Calculated properties

Task: estimate the PBEsol on r²SCAN geometries result for one impact of a neutral 50 eV Ar atom on pristine (100) facet of TiN (incident at 30° from the normal, on a line that passes 0.06 Å from N at the top and 1.98 Å from Ti 0.2 Å below the top, slab at 0 K, at the moment of the greatest force on the projectile) (remark: not checked against measurements; one trajectory, not a mean).
Answer: potential energy (relative to the slab at rest and the projectile far away) 17.25 eV

Task: estimate the PBEsol on r²SCAN geometries result for one impact of a neutral 35 eV Ar atom on a-SiO₂ with F (reconstructed) (incident along the normal, aimed at a point 0.1 Å from the highest atom, which is F, on a line that passes 0.10 Å from F 0.8 Å above the top and 1.02 Å from Si 0.4 Å below the top, slab at 0 K, at the moment of the greatest force on the projectile) (remark: not checked against measurements; one trajectory, not a mean; a learned potential made the glass).
Answer: potential energy (relative to the slab at rest and the projectile far away) 13.57 eV

Task: estimate the RPBE on r²SCAN geometries result for one impact of a neutral 25 eV Ar atom on WS₂ monolayer (perpendicular impact, aimed 0.49 Å laterally from a surface S at the very top and 1.42 Å from a W atom 1.6 Å beneath the top, 0 K slab, at the instant of greatest force on the projectile) (remark: not checked against measurements; one trajectory, not a mean).
Answer: potential energy (relative to the slab at rest and the projectile far away) 12.39 eV